Simulation summary

* gas-phase dissociative ionization e⁻ + Cu(acac)(PMe3) → Cu(acac) + PMe3⁺ + 2 e⁻, acac: acetylacetonato: B2GP-PLYP-D3(BJ)//ωB97X-D3(BJ) (remark: not checked against measurements) thermochemical reaction threshold ΔE(0 K) 9.63 eV
* ferroelectric orthorhombic HfO<sub>2</sub>, pair made of a silicon substitutional on hafnium and a titanium substitutional on hafnium, charge -3, spin 3/2, about C1 symmetry, nucleus: Si with 3 O at 1.67 to 1.70 Å, part of the defect, 3.24 Å from the atom with the most spin: HSE06 (remark: a state with opposed spins is lower; the ground state is unsure; the electron may be partly the host's own; the isotropic part lacks core polarization) smallest-magnitude principal value of the ²⁹Si hyperfine tensor -520 MHz, middle principal silicon-29 HFC value by magnitude -521 MHz, largest-magnitude principal value of the ²⁹Si hyperfine tensor -581 MHz
* Si(111) with a full monolayer of F, one bound to each top Si atom, Al atom (in C2H6AlCl; bonded to 2 C and Cl, and to F of the surface) of reacted AlMe2Cl (turned into C2H6AlClF (with F from the slab, on Si)), surface coverage 0.87 nm⁻²: HSE06 ΔSCF on r²SCAN+rVV10 geometries (remark: not checked against measurements; an idealized termination; other products may be lower) Al 2p3/2 BE shift from the vapor-phase Me2AlCl value for Al with bonds to 2 C and Cl -0.82 eV
* a-In-Zn-O (cation ratio In:Zn = 2:1), In atom (bonded to 5 O; 3.75 Å from the defect) at an O vacancy with one H 2.5 Å away (charge -1; as H on metal; the missing O was bonded to 4 In; the metals nearest to the vacant site are In at 1.6 Å, In at 1.9 Å, In at 2.4 Å, In at 2.6 Å and Zn at 3.6 Å): r²SCAN (remark: such values missed their lab check, which had only other elements; a learned potential made the glass; it may ionize in a larger cell; metals trap two of the electrons, and in HSE06 such forms are almost never as stable as charge +1; the sign means little, as η is near 1) C_Q(¹¹⁵In) 162 MHz, quadrupole asymmetry parameter η 0.90
* antiparallel bilayer of H-WTe2 on ZrS2 sliding from AbC AcA to AbC BaB stacking, stacking order: bottom → top, anions: uppercase, in-plane lattices: strained to match: rev-vdW-DF2 (remark: not checked against measurements; rough, as the gap is nearly or fully closed; sensitive to the choice of valence shells) interlayer binding energy (in AbC AcA stacking) 23.25 meV/Å², sliding barrier (out of AbC AcA stacking) 38.10 meV per unit cell, sliding barrier per area (out of AbC AcA stacking) 3.415 meV/Å², sliding energy barrier from AbC BaB stacking 2.32 meV per unit cell, peak interlayer shear stress (out of AbC AcA stacking) 616 MPa
* amorphous multicomponent oxide with In, Ga and Zn cations in a mole ratio of 1:1:4, Zn atom (with a share of the trapped electrons; neighbours O at 2.04, 2.07 and 2.11 Å; nearest metal Zn at 2.67 Å; 1.57 Å from the defect) at an O vacancy with one H 3.4 Å away (charge -1; as H on metal; the missing O was bonded to 1 Ga and 2 Zn; the metals nearest to the vacant site are Zn at 1.6 Å, Zn at 1.7 Å, Zn at 2.1 Å, Zn at 2.2 Å and Zn at 3.3 Å): LAK on r²SCAN geometries (remark: such values missed their lab check; a learned potential made the glass; it may ionize in a larger cell; metals trap two of the electrons, and in HSE06 such forms are almost never as stable as charge +1; includes a lasting rearrangement of the glass) QCC C_Q for Zn-67 -12.7 MHz, quadrupole asymmetry parameter η 0.75
* cation-deficient wurtzite AlN with 2.08% of cation sites vacant to compensate Hf on 6.25% of cation sites, (0001) film under +3% biaxial strain, one quasirandom Al<sub>44</sub>Hf<sub>3</sub>N<sub>48</sub> supercell, lowest of the unconstrained polarization-reversal paths found, 48 f.u. reversed: HSE06 on r²SCAN+rVV10 geometries (remark: not checked against measurements) transition-state energy for polarization switching, relative to the initial polar state 64.3 meV per formula unit
* Ruddlesden-Popper Sr5Ti4O13 with 4 Ba for Sr in 2 formula units, lowest arrangement found, stress-free, space group Fmm2, the ideal Ruddlesden-Popper cell's axes a ≤ b: LDA (remark: not checked against measurements; functionals disagree on how polar it is; the cell is polar, so this may be a frozen ferroelectric's response; includes local shifts around the defects) polarization estimated from nominal ionic charges 2.9 μC/cm²
* Si<sub>3</sub>N<sub>4</sub>(0001) (β phase, NH<sub>2</sub>: 6.0 nm⁻², NH: 6.0 nm⁻²), surface N atom (bonded to H and Si, and to Si of the adsorbate; donating an H bond to N; level with the adsorbate-free surface's top heavy atom) beside the adsorbed product of the step N-SiCl3* + N2H4 → N-SiCl2(NHNH2)* + HCl (earlier: SiCl4 binds at N-H and loses Cl as HCl), surface coverage 0.67 nm⁻²: PBEsol ΔSCF on r²SCAN+rVV10 geometries (remark: its lab check passed, but had no case like this; the product may have lower forms) N 1s BE (vs. E<sub>vac</sub> of the adsorbate-free surface, one-point calibration to experiment) 401.68 eV, ΔBE(N 1s) vs. the substrate peak 1.13 eV
* hexagonal GeO<sub>2</sub>, magnesium substitutional on germanium, charge +2, spin 2, about C1 symmetry, nucleus: Mg with 5 O at 2.00 to 2.24 Å, part of the defect, 3.42 Å from the atom with the most spin: HSE06 (remark: a lower, rearranged state exists; the ground state is unsure) C<sub>Q</sub>(²⁵Mg) -12.2 MHz, η 0.29, ∫(ρ↑ − ρ↓) dV over the atom's Voronoi cell -0.007 electrons, atomic s spin population ρ<sub>s</sub> (PAW sphere) -0.004 electrons, atomic p spin population ρ<sub>p</sub> (PAW sphere) -0.004 electrons
* Pt segregated at the Σ3 (112)[1-10] symmetric tilt grain boundary in fcc Cu, area per solute atom of 0.63 nm²: RPBE (remark: only its sign in r2SCAN was checked against measurements) solute-induced change in the work of separation per solute atom in the Rice-Wang model, solute staying where cleavage leaves it (negative = embrittling) 0.09 eV
* adsorbate-free cubic-phase TaN(100) with structural distortion, Ta atom (bonded to 5 N, and to N of the surface) of intact adsorbed Ta(NMe2)5, surface coverage 0.65 nm⁻²: r²SCAN ΔSCF on r²SCAN+rVV10 geometries (remark: its lab check passed, but had no case like this; the thin slab distorts; the surface is metastable, as it has a lower form; partly dissociated, with a bond stretched by over 18%; the slab is probably too thin, so it may be 0.4 eV off; less sure for a transition metal in a compound) ΔBE(Ta 4f7/2) vs. the substrate peak 0.54 eV, initial-state part of BE(Ta 4f7/2) − BE(substrate Ta 4f7/2) 0.47 eV, Ta 4f7/2 core-level shift from the substrate line (final-state part only) 0.07 eV